Computed values

RuWV2 in Fm-3m, at 3 GPa / r²SCAN+SOC / theoretical energy gap 0.00 eV
PtBa2H4 in I4/mmm / HSE / theoretical energy gap 2.33 eV
As2S3 in Pmn21 / MS0 / theoretical energy gap 2.32 eV [experimental value: As2S3 (amorphous): optical gap = 2.32 eV (298 K, Tauc gap)]
SnCaN2O8 in C2/m / DD-RSH-CAM / theoretical energy gap 6.97 eV